Computed values

With vdW-DF-cx, we obtain for Sc2RhNi (space group P4/mmm) (remark: without LO-TO splitting) a highest-frequency Γ mode without LO–TO splitting of 308 1/cm.
With r2SCAN meta-GGA, we obtain for TiRh3 intermetallic (space group Pm-3m, #221) (+1.5% [111] uniaxial strain) (remark: without LO-TO splitting) a highest-frequency Γ mode without LO–TO splitting of 226 1/cm.